Simulation summary

With r²SCAN+rVV10, we obtain for the reaction P-O + HF → P-F + H-O of one molecule with one P-O bond in borophosphosilicate glass with three B and two P to 14 Si (modelled as Si28B6P4O75) (at one 1.56 Å bond picked as typical, with the attacked P bonded to 4 O, and the leaving O to 1 P and 1 Si at an angle of 134° to the bond, in the product) (remark: the glass is a bond-switching model) a net atomic charge on the attacked P (Bader) of 3.78 e, a Bader charge q(O) of the leaving atom of -1.51 e, a Bader charge of the fluorine from the molecule of -0.82 e and a net atomic charge of the transferred H from Bader analysis of 0.70 e. With r²SCAN+rVV10, we obtain for the reaction P-O + H2 → P-H + H-O of one molecule with one P-O bond in phosphosilicate glass with one P to eight Si (modelled as Si32P4O74) (at one 1.55 Å bond picked for a low transition state, with the attacked P bonded to 4 O, and the leaving O to 1 P and 1 Si at an angle of 147° to the bond, in the product) (remark: the glass is a bond-switching model) a net atomic charge on the attacked P (Bader) of 3.48 e, a Bader charge q(O) of the leaving atom of -1.46 e, a Bader charge of the molecule's attacking hydrogen of -0.45 e and a net atomic charge of the transferred H from Bader analysis of 0.66 e.